Computed values

At the RPBE//rev-vdW-DF2 level, dissociation of adsorbed Al(CH3)2Cl into Al(CH3)2* and Cl* on Al-terminated Al3Ti(110) bearing 3.6 CH3CH(CH3)O per nm² (surface cell area 1.4 nm²) (remark: the layer rearranges into a higher form than its reference, and a lower one may exist; an adsorbed state may be short-lived; the saddle has no imaginary mode on a rigid slab; the reactant is unbound in this method, so this means little) shows an ETS − EIS, with the adsorbed reactant as initial state of 0.62 eV.

According to rev-vdW-DF2, the elementary step SiHCl3* → SiHCl2* + Cl* on NiSi(111) (Ni/Si termination, CO precoverage 8.6 nm⁻²) (surface cell area 1.16 nm²) (remark: this method missed its lab check on clean surfaces' barriers; the surface itself rearranges; the barrier may be too high, as the path starts above the reactants' lowest state; the layer rearranges into a higher form than its reference, and a lower one may exist; further bonds break past the saddle) has an ETS − EIS, with the adsorbed reactant as initial state of 2.41 eV.

According to RPBE//rev-vdW-DF2, loss of one H atom from adsorbed CH2CHCHCH2 to the surface, forming CH2CHCHCH* and H*, on Al-terminated Ni2Al3(10-11) has an ETS − EIS, with the adsorbed reactant as initial state of 1.90 eV and an Ea,app (from the gas-phase reactant) of 0.21 eV.

At the optB88-vdW//rev-vdW-DF2 level, the reaction Si2H6* → 2 SiH3* on Co/Si-terminated CoSi(100) precovered with 1.9 (Cp) per nm² (surface cell area 1.56 nm²) (remark: the same calculation in rev-vdW-DF2 missed its lab check on clean surfaces' barriers; it may split as it lands) shows an ETS − EIS, with the adsorbed reactant as initial state of 0.56 eV.

At the optB88-vdW//rev-vdW-DF2 level, the reaction Al(Me-amd)Cl* → AlCl* + Me-amd* on Al/Cu-terminated θ-CuAl2(101) (Me-amd: N,N'-dimethylacetamidinate) (remark: the same calculation in rev-vdW-DF2 missed its lab check; the surface itself rearranges; DFT didn't follow the whole path) shows an ETS − EIS, with the adsorbed reactant as initial state of 0.49 eV.

According to r2SCAN+rVV10//rev-vdW-DF2, the reaction SiHCl3* → SiHCl2* + Cl* on Si-terminated CoSi2(111) precovered with 5.4 Co per nm² (1.12 nm² cell) (remark: the same calculation in rev-vdW-DF2 missed its lab check on clean surfaces' barriers; may include the slab's own magnetism; it may split as it lands; the program warned about an electronic state; DFT didn't follow the whole path) has an ETS − EIS, with the adsorbed reactant as initial state of 0.32 eV.

At the optB88-vdW//rev-vdW-DF2 level, the reaction Rh(EtCp)(cod)* → Rh(cod)* + (EtCp)* on Rh(100) (cod: 1,5-cyclooctadiene) (remark: the same calculation in rev-vdW-DF2 missed its lab check; an adsorbed state has a lower form, perhaps behind a barrier; only an estimate, as no saddle converged) shows an ETS − EIS, with the adsorbed reactant as initial state of 0.36 eV.

At the optB88-vdW//rev-vdW-DF2 level, the surface reaction (CH3)2NNH2* → CH3N(CH2)NH2* + H* over Ru(0001) at a chd coverage of 1.9 per nm² (1.59 nm² cell, chd: 1,3-cyclohexadiene) (remark: the same calculation in rev-vdW-DF2 missed its lab check on clean surfaces' barriers) shows an ETS − EIS, with the adsorbed reactant as initial state of 0.64 eV.